{"compound": "La2Mg4PdAu", "space_group": "Amm2", "method": "r²SCAN", "bulk resistivity times mean free path along the axis where the product is largest [×10⁻¹⁶ Ω m²]": 31.0}
{"compound": "Pt15ZnSn4", "space_group": "P4/mmm", "method": "r²SCAN", "bulk resistivity times mean free path along the axis where the product is largest [×10⁻¹⁶ Ω m²]": 68.5}
{"compound": "Ca8CuAu2", "space_group": "Cm", "method": "r²SCAN", "bulk resistivity times mean free path along the axis where the product is largest [×10⁻¹⁶ Ω m²]": 28.5}
{"compound": "Y2Ni2Zn", "space_group": "Immm", "method": "r²SCAN", "bulk resistivity times mean free path along the axis where the product is largest [×10⁻¹⁶ Ω m²]": 24.4}
{"compound": "Ni14RhZn", "space_group": "Amm2", "method": "r²SCAN", "bulk resistivity times mean free path along the axis where the product is largest [×10⁻¹⁶ Ω m²]": 9.91, "transport spin polarization P_t [%]": 54}
{"compound": "In4AsSe3", "space_group": "I4/mmm", "method": "r²SCAN+rVV10", "bulk resistivity times mean free path along the axis where the product is largest [×10⁻¹⁶ Ω m²]": 15.5}
{"compound": "TaNb2W3Mo6", "space_group": "Immm", "method": "r²SCAN", "bulk resistivity times mean free path along the axis where the product is largest [×10⁻¹⁶ Ω m²]": 8.39}
{"compound": "BaMg8Ag4", "space_group": "I4/mmm", "method": "r²SCAN", "bulk resistivity times mean free path along the axis where the product is largest [×10⁻¹⁶ Ω m²]": 14.5}
{"compound": "CeCu2Al3", "space_group": "P6/mmm", "method": "r²SCAN", "bulk resistivity times mean free path along the axis where the product is largest [×10⁻¹⁶ Ω m²]": 22.9, "transport spin polarization P_t [%]": -27}
{"compound": "MoPdPt4", "space_group": "C2/m", "method": "r²SCAN", "bulk resistivity times mean free path along the axis where the product is largest [×10⁻¹⁶ Ω m²]": 11.1}
{"compound": "Sc2AlSi", "space_group": "Amm2", "method": "r²SCAN", "bulk resistivity times mean free path along the axis where the product is largest [×10⁻¹⁶ Ω m²]": 49.3}
{"compound": "VCrP2", "space_group": "Pmc21", "method": "r²SCAN", "bulk resistivity times mean free path along the axis where the product is largest [×10⁻¹⁶ Ω m²]": 284}
{"compound": "Ni5B2", "space_group": "C2/c", "method": "r²SCAN", "bulk resistivity times mean free path along the axis where the product is largest [×10⁻¹⁶ Ω m²]": 15.6}
{"compound": "Ba2Pd6BiAs", "space_group": "R-3m", "method": "r²SCAN", "bulk resistivity times mean free path along the axis where the product is largest [×10⁻¹⁶ Ω m²]": 34.4}
{"compound": "YC2", "space_group": "C2/m", "method": "r²SCAN", "bulk resistivity times mean free path along the axis where the product is largest [×10⁻¹⁶ Ω m²]": 89.3}
{"compound": "IrIn6Sb2", "space_group": "P-62m", "method": "r²SCAN+rVV10", "bulk resistivity times mean free path along the axis where the product is largest [×10⁻¹⁶ Ω m²]": 20.5}
{"compound": "La2MgCoZn", "space_group": "P4/mmm", "method": "r²SCAN", "bulk resistivity times mean free path along the axis where the product is largest [×10⁻¹⁶ Ω m²]": 17.4}
{"compound": "Sr2Ag3Zn5", "space_group": "P-4m2", "method": "r²SCAN", "bulk resistivity times mean free path along the axis where the product is largest [×10⁻¹⁶ Ω m²]": 24.1}
{"compound": "ZrPd7Sn2", "space_group": "I4/mmm", "method": "r²SCAN", "bulk resistivity times mean free path along the axis where the product is largest [×10⁻¹⁶ Ω m²]": 25.4}
{"compound": "Ca2Ag12Al5", "space_group": "R-3m", "method": "r²SCAN", "bulk resistivity times mean free path along the axis where the product is largest [×10⁻¹⁶ Ω m²]": 23.4}
{"compound": "NiAl6Si2", "space_group": "P-62m", "method": "r²SCAN", "bulk resistivity times mean free path along the axis where the product is largest [×10⁻¹⁶ Ω m²]": 16.5}
{"compound": "Sr2CuAu3Sb4", "space_group": "P-4m2", "method": "r²SCAN+rVV10", "bulk resistivity times mean free path along the axis where the product is largest [×10⁻¹⁶ Ω m²]": 77.7}
{"compound": "Pd4CuIn", "space_group": "C2/m", "method": "r²SCAN", "bulk resistivity times mean free path along the axis where the product is largest [×10⁻¹⁶ Ω m²]": 11.6}
{"compound": "ZrNb3Zn8", "space_group": "P3m1", "method": "r²SCAN", "bulk resistivity times mean free path along the axis where the product is largest [×10⁻¹⁶ Ω m²]": 57.3}